Computed values

| formula | space group | system | method | shortest As–As distance [Å] |
|---|---|---|---|---|
| monoclinic Ta₆S₆AsSe₅ | Cm | closely spaced dopants | PBE+D3(BJ) | 2.719 |